{"compound": "tantalum arsenide", "space_group": "I4₁md, #109", "system": "unsupported (112) film with a thickness of 1.8 nm, made, thickness: 16 atomic layers, surfaces: nonequivalent, top termination: Ta, temperature: 300 K, current direction: [11-1]", "method": "PBEsol on rescaled r2SCAN geometries", "remark": "not checked against measurements; functionals differ widely on its moments", "width-normalised ballistic conductance for a chemical potential shift of -0.2 eV [G₀/nm]": 2.90, "width-normalised ballistic conductance for a chemical potential shift of -0.1 eV [G₀/nm]": 4.06, "width-normalised ballistic conductance for a chemical potential shift of +0.1 eV [G₀/nm]": 4.32, "width-normalised ballistic conductance for a chemical potential shift of +0.2 eV [G₀/nm]": 3.02}
{"compound": "Au", "space_group": "Fm-3m", "system": "free-standing 0.73 nm thick (110) film, 5 atomic layers, 300 K, current along [1-10]", "method": "DFT (r2SCAN)", "remark": "not checked against measurements", "G_ball/W [G₀/nm]": 8.94, "Sharvin conductance per unit cross section GSh/A [×10¹⁵ S/m²]": 0.949, "ballistic conductance per area normalized to the bulk value": 1.05, "electrical conductivity normalized to the bulk value for the same constant relaxation time": 1.03}
{"compound": "niobium arsenide", "space_group": "I4₁md, #109", "system": "unsupported (001) film with a thickness of 0.59 nm, made, asymmetric slab of 4 atomic layers, ordered O adlayer (8.3 atoms/nm²) on the Nb-terminated top surface, 300 K, transport along the higher-conductivity in-plane <100> direction", "method": "PBEsol on rescaled r2SCAN geometries", "remark": "not checked against measurements", "G_ball/W [G₀/nm]": 3.96, "Sharvin conductance per unit cross section GSh/A [×10¹⁵ S/m²]": 0.525, "ballistic conductance per area normalized to the bulk value": 9.66, "electrical conductivity normalized to the bulk value for the same constant relaxation time": 9.51, "G_bal/G_bal,clean along the same crystal direction": 0.837}
{"compound": "cobalt disilicide", "space_group": "Fm-3m, #225", "system": "unsupported (100) film with a thickness of 1.24 nm, made, 9 atomic layers, Si-terminated on both sides, ordered H adlayer of 7.1 atoms/nm² on the top surface, T = 300 K, transport along [011]", "method": "PBEsol on rescaled r2SCAN geometries", "remark": "not checked against measurements", "width-normalised ballistic conductance for a chemical potential shift of -0.2 eV [G₀/nm]": 13.2, "width-normalised ballistic conductance for a chemical potential shift of -0.1 eV [G₀/nm]": 13.6, "width-normalised ballistic conductance for a chemical potential shift of +0.1 eV [G₀/nm]": 11.9, "width-normalised ballistic conductance for a chemical potential shift of +0.2 eV [G₀/nm]": 11.3}
{"compound": "nickel monosilicide", "space_group": "Pnma, #62", "system": "unsupported (010) film with a thickness of 3 nm, made, 18 atomic layers thick, [100] transport direction, T = 300 K", "method": "DFT (r2SCAN)", "remark": "not checked against measurements", "width-normalised ballistic conductance for a chemical potential shift of -0.2 eV [G₀/nm]": 21.0, "width-normalised ballistic conductance for a chemical potential shift of -0.1 eV [G₀/nm]": 21.2, "width-normalised ballistic conductance for a chemical potential shift of +0.1 eV [G₀/nm]": 24.0, "width-normalised ballistic conductance for a chemical potential shift of +0.2 eV [G₀/nm]": 24.9}
{"compound": "rhodium", "space_group": "Fm-3m, #225", "system": "unsupported (111) film with a thickness of 1.1 nm, made, 5 atomic layers thick, top surface covered by an ordered oxygen overlayer at 8 atoms nm⁻², T = 300 K, current ∥ [10-1]", "method": "DFT (r2SCAN)", "remark": "not checked against measurements; magnetic here, unlike the bulk, perhaps spuriously; functionals differ widely on its moments", "width-normalised ballistic conductance for a chemical potential shift of -0.2 eV [G₀/nm]": 22.8, "width-normalised ballistic conductance for a chemical potential shift of -0.1 eV [G₀/nm]": 22.1, "width-normalised ballistic conductance for a chemical potential shift of +0.1 eV [G₀/nm]": 20.6, "width-normalised ballistic conductance for a chemical potential shift of +0.2 eV [G₀/nm]": 19.1}
{"compound": "ruthenium", "space_group": "P6₃/mmc, #194", "system": "unsupported (0001) film with a thickness of 1.71 nm, made, 8 atomic layers thick, top surface covered by an ordered oxygen overlayer at 7.9 atoms nm⁻², T = 300 K, current ∥ [1-100]", "method": "PBEsol on rescaled r2SCAN geometries", "remark": "not checked against measurements", "width-normalised ballistic conductance for a chemical potential shift of -0.2 eV [G₀/nm]": 29.7, "width-normalised ballistic conductance for a chemical potential shift of -0.1 eV [G₀/nm]": 28.7, "width-normalised ballistic conductance for a chemical potential shift of +0.1 eV [G₀/nm]": 30.2, "width-normalised ballistic conductance for a chemical potential shift of +0.2 eV [G₀/nm]": 30.1}
{"compound": "titanium trialuminide", "space_group": "I4/mmm, #139", "system": "unsupported (112) film with a thickness of 0.46 nm, made, D022 structure, 2 atomic layers, 300 K, current along [11-1]", "method": "RPBE on rescaled r2SCAN geometries", "remark": "not checked against measurements; functionals differ widely on its moments", "G_ball/W [G₀/nm]": 2.40, "Sharvin conductance per unit cross section GSh/A [×10¹⁵ S/m²]": 0.401, "ballistic conductance per area normalized to the bulk value": 0.799, "electrical conductivity normalized to the bulk value for the same constant relaxation time": 0.729}
{"compound": "iridium", "space_group": "Fm-3m, #225", "system": "unsupported (110) film with a thickness of 0.95 nm, made, 7 atomic layers thick, [001] transport direction, T = 300 K", "method": "DFT (r2SCAN)", "remark": "not checked against measurements", "width-normalised ballistic conductance for a chemical potential shift of -0.2 eV [G₀/nm]": 18.0, "width-normalised ballistic conductance for a chemical potential shift of -0.1 eV [G₀/nm]": 17.9, "width-normalised ballistic conductance for a chemical potential shift of +0.1 eV [G₀/nm]": 14.7, "width-normalised ballistic conductance for a chemical potential shift of +0.2 eV [G₀/nm]": 14.3}
{"compound": "molybdenum disilicide", "space_group": "I4/mmm, #139", "system": "unsupported (001) film with a thickness of 0.78 nm, made, 6 atomic planes, Si termination top and bottom, bulk-truncated d12(Si–Mo) = 1.29 Å, 300 K, I ∥ [010]", "method": "PBEsol on rescaled r2SCAN geometries", "remark": "not checked against measurements; very sensitive to the Fermi level", "G_ball/W [G₀/nm]": 4.19, "Sharvin conductance per unit cross section GSh/A [×10¹⁵ S/m²]": 0.416, "ballistic conductance per area normalized to the bulk value": 3.53, "electrical conductivity normalized to the bulk value for the same constant relaxation time": 2.62}
{"compound": "molybdenum", "space_group": "Im-3m, #229", "system": "unsupported (100) film with a thickness of 0.16 nm, made, 1 monolayer, 300 K, transport along [011]", "method": "RPBE on rescaled r2SCAN geometries", "remark": "not checked against measurements; the relaxation wasn't fully converged", "G_ball/W [G₀/nm]": 3.58, "Sharvin conductance per unit cross section GSh/A [×10¹⁵ S/m²]": 1.75, "ballistic conductance per area normalized to the bulk value": 1.50, "electrical conductivity normalized to the bulk value for the same constant relaxation time": 0.777, "G↑/(G↑ + G↓) in the ballistic limit (↑ = majority spin) [%]": 72}
{"compound": "scandium trialuminide", "space_group": "Pm-3m, #221", "system": "unsupported (111) film with a thickness of 1.18 nm, made, 5 atomic layers thick, top surface covered by an ordered chlorine overlayer at 3.5 atoms nm⁻², T = 300 K, current ∥ [10-1]", "method": "DFT (r2SCAN)", "remark": "not checked against measurements", "G_ball/W [G₀/nm]": 4.30, "Sharvin conductance per unit cross section GSh/A [×10¹⁵ S/m²]": 0.282, "ballistic conductance per area normalized to the bulk value": 0.494, "electrical conductivity normalized to the bulk value for the same constant relaxation time": 0.214, "G_bal/G_bal,clean along the same crystal direction": 0.830}
{"compound": "molybdenum phosphide", "space_group": "P-6m2, #187", "system": "unsupported (10-10) film with a thickness of 0.84 nm, made, thickness: 6 atomic layers, non-equivalent faces, top termination: P, top-side adsorbate: F (ordered, 9.7 atoms/nm²), T = 300 K, J ∥ [1-210]", "method": "DFT (r2SCAN)", "remark": "not checked against measurements", "G_ball/W [G₀/nm]": 7.33, "Sharvin conductance per unit cross section GSh/A [×10¹⁵ S/m²]": 0.675, "ballistic conductance per area normalized to the bulk value": 1.13, "electrical conductivity normalized to the bulk value for the same constant relaxation time": 0.701, "G_bal/G_bal,clean along the same crystal direction": 0.953}
{"compound": "nickel monoaluminide", "space_group": "Pm-3m, #221", "system": "unsupported (110) film with a thickness of 3.04 nm, made, 15 atomic layers thick, top surface covered by an ordered nitrogen overlayer at 8.6 atoms nm⁻², T = 300 K, current ∥ [1-10]", "method": "DFT (r2SCAN)", "remark": "not checked against measurements; the adsorbed layer is unstable against desorbing as molecules", "G_ball/W [G₀/nm]": 23.6, "Sharvin conductance per unit cross section GSh/A [×10¹⁵ S/m²]": 0.602, "ballistic conductance per area normalized to the bulk value": 0.585, "electrical conductivity normalized to the bulk value for the same constant relaxation time": 0.414, "G_bal/G_bal,clean along the same crystal direction": 0.673}
{"compound": "tantalum", "space_group": "Im-3m, #229", "system": "unsupported (110) film with a thickness of 0.7 nm, made, 3 atomic layers thick, top surface covered by an ordered chlorine overlayer at 6.5 atoms nm⁻², T = 300 K, current ∥ [1-1-1]", "method": "PBEsol on rescaled r2SCAN geometries", "remark": "not checked against measurements", "G_ball/W [G₀/nm]": 9.35, "Sharvin conductance per unit cross section GSh/A [×10¹⁵ S/m²]": 1.04, "ballistic conductance per area normalized to the bulk value": 0.578, "electrical conductivity normalized to the bulk value for the same constant relaxation time": 0.401, "G_bal/G_bal,clean along the same crystal direction": 0.714}
{"compound": "silver", "space_group": "Fm-3m, #225", "system": "unsupported (111) film with a thickness of 0.71 nm, made, 3 atomic layers thick, [1-21] transport direction, T = 300 K", "method": "DFT (r2SCAN)", "remark": "not checked against measurements", "G_ball/W [G₀/nm]": 8.35, "Sharvin conductance per unit cross section GSh/A [×10¹⁵ S/m²]": 0.909, "ballistic conductance per area normalized to the bulk value": 1.05, "electrical conductivity normalized to the bulk value for the same constant relaxation time": 1.03}
{"compound": "copper", "space_group": "Fm-3m, #225", "system": "unsupported (110) film with a thickness of 0.76 nm, made, 6 atomic layers thick, top surface covered by an ordered chlorine overlayer at 5.5 atoms nm⁻², T = 300 K, current ∥ [001]", "method": "DFT (r2SCAN)", "remark": "not checked against measurements", "width-normalised ballistic conductance for a chemical potential shift of -0.2 eV [G₀/nm]": 6.99, "width-normalised ballistic conductance for a chemical potential shift of -0.1 eV [G₀/nm]": 7.24, "width-normalised ballistic conductance for a chemical potential shift of +0.1 eV [G₀/nm]": 8.55, "width-normalised ballistic conductance for a chemical potential shift of +0.2 eV [G₀/nm]": 8.27}
{"compound": "RuAl", "space_group": "Pm-3m", "system": "free-standing 1.04 nm thick (100) film, 7 atomic layers, both faces Al-terminated, with 5.6 N atoms/nm² adsorbed in an ordered layer on the top face, 300 K, current along [010]", "method": "PBEsol on rescaled r2SCAN geometries", "remark": "not checked against measurements", "G_ball/W [G₀/nm]": 7.97, "Sharvin conductance per unit cross section GSh/A [×10¹⁵ S/m²]": 0.593, "ballistic conductance per area normalized to the bulk value": 0.463, "electrical conductivity normalized to the bulk value for the same constant relaxation time": 0.473, "G_bal/G_bal,clean along the same crystal direction": 0.735}
{"compound": "CuAl2", "space_group": "I4/mcm", "system": "free-standing 0.71 nm thick (110) film, 7 atomic layers, both faces Al-terminated and cut 0.77 Å above the next Cu layer, 300 K, current along [001]", "method": "DFT (r2SCAN)", "remark": "not checked against measurements", "G_ball/W [G₀/nm]": 8.56, "Sharvin conductance per unit cross section GSh/A [×10¹⁵ S/m²]": 0.938, "ballistic conductance per area normalized to the bulk value": 0.842, "electrical conductivity normalized to the bulk value for the same constant relaxation time": 0.699}
{"compound": "Nb", "space_group": "Im-3m", "system": "free-standing 0.7 nm thick (110) film, 3 atomic layers, 300 K, current along [1-1-1]", "method": "RPBE on rescaled r2SCAN geometries", "remark": "not checked against measurements", "G_ball/W [G₀/nm]": 12.9, "Sharvin conductance per unit cross section GSh/A [×10¹⁵ S/m²]": 1.42, "ballistic conductance per area normalized to the bulk value": 0.771, "electrical conductivity normalized to the bulk value for the same constant relaxation time": 0.731}
{"compound": "RuSi", "space_group": "Pm-3m", "system": "free-standing 0.41 nm thick (110) film, 2 atomic layers, 300 K, current along [1-10]", "method": "PBEsol on rescaled r2SCAN geometries", "remark": "not checked against measurements", "width-normalised ballistic conductance for a chemical potential shift of -0.2 eV [G₀/nm]": 6.28, "width-normalised ballistic conductance for a chemical potential shift of -0.1 eV [G₀/nm]": 5.63, "width-normalised ballistic conductance for a chemical potential shift of +0.1 eV [G₀/nm]": 5.47, "width-normalised ballistic conductance for a chemical potential shift of +0.2 eV [G₀/nm]": 5.53}
{"compound": "titanium nitride", "space_group": "Fm-3m, #225", "system": "unsupported (100) film with a thickness of 4.02 nm, made, 19 atomic layers thick, [001] transport direction, T = 300 K", "method": "DFT (r2SCAN)", "remark": "not checked against measurements", "width-normalised ballistic conductance for a chemical potential shift of -0.2 eV [G₀/nm]": 54.0, "width-normalised ballistic conductance for a chemical potential shift of -0.1 eV [G₀/nm]": 55.7, "width-normalised ballistic conductance for a chemical potential shift of +0.1 eV [G₀/nm]": 58.4, "width-normalised ballistic conductance for a chemical potential shift of +0.2 eV [G₀/nm]": 60.8}
{"compound": "palladium silicide", "space_group": "P-62m, #189", "system": "unsupported (10-10) film with a thickness of 1.12 nm, made, 14 atomic planes, Pd termination top and bottom, bulk-truncated d12(Pd–Si) = 0.34 Å, 300 K, I ∥ [1-210]", "method": "PBEsol + non-self-consistent spin-orbit coupling on rescaled r2SCAN geometries", "remark": "not checked against measurements", "G_ball/W [G₀/nm]": 4.67, "Sharvin conductance per unit cross section GSh/A [×10¹⁵ S/m²]": 0.325, "ballistic conductance per area normalized to the bulk value": 0.928, "electrical conductivity normalized to the bulk value for the same constant relaxation time": 0.625}
{"compound": "rhodium aluminide", "space_group": "Pm-3m, #221", "system": "unsupported (110) film with a thickness of 1.05 nm, made, 5 atomic layers thick, top surface covered by an ordered hydrogen overlayer at 8 atoms nm⁻², T = 300 K, current ∥ [001]", "method": "DFT (r2SCAN)", "remark": "not checked against measurements", "G_ball/W [G₀/nm]": 7.40, "Sharvin conductance per unit cross section GSh/A [×10¹⁵ S/m²]": 0.545, "ballistic conductance per area normalized to the bulk value": 1.16, "electrical conductivity normalized to the bulk value for the same constant relaxation time": 1.06, "G_bal/G_bal,clean along the same crystal direction": 0.820}
{"compound": "tungsten", "space_group": "Im-3m, #229", "system": "unsupported (110) film with a thickness of 0.67 nm, made, 3 atomic layers thick, top surface covered by an ordered fluorine overlayer at 7 atoms nm⁻², T = 300 K, current ∥ [1-1-1]", "method": "PBEsol + non-self-consistent spin-orbit coupling on rescaled r2SCAN geometries", "remark": "not checked against measurements", "G_ball/W [G₀/nm]": 8.14, "Sharvin conductance per unit cross section GSh/A [×10¹⁵ S/m²]": 0.942, "ballistic conductance per area normalized to the bulk value": 1.08, "electrical conductivity normalized to the bulk value for the same constant relaxation time": 0.691, "G_bal/G_bal,clean along the same crystal direction": 0.689}
{"compound": "Ru₂Si", "space_group": "Pnma, #62", "system": "unsupported (100) film with a thickness of 0.44 nm, made, 10 atomic planes, Ru termination top and bottom, bulk-truncated d12(Ru–Si) = 0.18 Å, 300 K, I ∥ [010]", "method": "DFT (r2SCAN)", "remark": "not checked against measurements; magnetic here, unlike the bulk, perhaps spuriously; functionals differ widely on its moments; a lower magnetic state may have been missed", "G_ball/W [G₀/nm]": 3.91, "Sharvin conductance per unit cross section GSh/A [×10¹⁵ S/m²]": 0.690, "ballistic conductance per area normalized to the bulk value": 0.915, "electrical conductivity normalized to the bulk value for the same constant relaxation time": 0.795, "G↑/(G↑ + G↓) in the ballistic limit (↑ = majority spin) [%]": 42}
{"compound": "WSi2", "space_group": "I4/mmm", "system": "free-standing 0.45 nm thick (110) film, 2 atomic layers, 300 K, current along [1-10]", "method": "DFT (r2SCAN)", "remark": "not checked against measurements", "G_ball/W [G₀/nm]": 4.39, "Sharvin conductance per unit cross section GSh/A [×10¹⁵ S/m²]": 0.748, "ballistic conductance per area normalized to the bulk value": 5.71, "electrical conductivity normalized to the bulk value for the same constant relaxation time": 2.81}
{"compound": "TiSi2", "space_group": "Fddd", "system": "free-standing 1.07 nm thick (001) film, with a the shortest axis and c the longest, 5 atomic layers, 300 K, current along [100]", "method": "PBEsol on rescaled r2SCAN geometries", "remark": "not checked against measurements; functionals differ widely on its moments", "G_ball/W [G₀/nm]": 6.55, "Sharvin conductance per unit cross section GSh/A [×10¹⁵ S/m²]": 0.478, "ballistic conductance per area normalized to the bulk value": 0.711, "electrical conductivity normalized to the bulk value for the same constant relaxation time": 0.451}
{"compound": "trimolybdenum silicide", "space_group": "Pm-3n, #223", "system": "unsupported (111) film with a thickness of 0.46 nm, made, 7 atomic planes, both outermost planes Si, [10-1] transport at 300 K", "method": "DFT (r2SCAN)", "remark": "not checked against measurements", "width-normalised ballistic conductance for a chemical potential shift of -0.2 eV [G₀/nm]": 1.11, "width-normalised ballistic conductance for a chemical potential shift of -0.1 eV [G₀/nm]": 1.73, "width-normalised ballistic conductance for a chemical potential shift of +0.1 eV [G₀/nm]": 2.38, "width-normalised ballistic conductance for a chemical potential shift of +0.2 eV [G₀/nm]": 1.90}
{"compound": "titanium monosilicide", "space_group": "Pnma, #62", "system": "unsupported (010) film with a thickness of 1.09 nm, made, 6 atomic layers thick, [001] transport direction, T = 300 K", "method": "RPBE on rescaled r2SCAN geometries", "remark": "not checked against measurements", "width-normalised ballistic conductance for a chemical potential shift of -0.2 eV [G₀/nm]": 4.57, "width-normalised ballistic conductance for a chemical potential shift of -0.1 eV [G₀/nm]": 3.41, "width-normalised ballistic conductance for a chemical potential shift of +0.1 eV [G₀/nm]": 4.89, "width-normalised ballistic conductance for a chemical potential shift of +0.2 eV [G₀/nm]": 5.14}
{"compound": "cobalt", "space_group": "P6₃/mmc, #194", "system": "unsupported (10-10) film with a thickness of 0.43 nm, made, 4 atomic layers thick, both Co surface layers 0.71 Å above the subsurface layer as cut, current in the [0001] direction at 300 K", "method": "RPBE on rescaled PBEsol geometries", "remark": "not checked against measurements", "width-normalised ballistic conductance for a chemical potential shift of -0.2 eV [G₀/nm]": 5.78, "width-normalised ballistic conductance for a chemical potential shift of -0.1 eV [G₀/nm]": 5.76, "width-normalised ballistic conductance for a chemical potential shift of +0.1 eV [G₀/nm]": 7.57, "width-normalised ballistic conductance for a chemical potential shift of +0.2 eV [G₀/nm]": 7.84}
{"compound": "PtAl", "space_group": "P213", "system": "free-standing 1.46 nm thick (100) film, 12 atomic layers, both faces Al/Pt-terminated and cut 0.92 Å above the next Al/Pt layer, 300 K, current along the less conductive in-plane <100> axis", "method": "DFT (r2SCAN)", "remark": "not checked against measurements", "width-normalised ballistic conductance for a chemical potential shift of -0.2 eV [G₀/nm]": 4.61, "width-normalised ballistic conductance for a chemical potential shift of -0.1 eV [G₀/nm]": 5.03, "width-normalised ballistic conductance for a chemical potential shift of +0.1 eV [G₀/nm]": 4.90, "width-normalised ballistic conductance for a chemical potential shift of +0.2 eV [G₀/nm]": 5.86}